1. Sc2GeO [P63/mmc]: GGA-PBEsol DOS within ~0.2 eV of E_F 0.465 states/eV per atom, Hill-averaged shear modulus G_H 77.30 GPa, Young's modulus E in the Hill approximation 193.1 GPa, elastic constant C11 206.2 GPa, elastic constant C12 70.69 GPa, elastic constant C13 92.03 GPa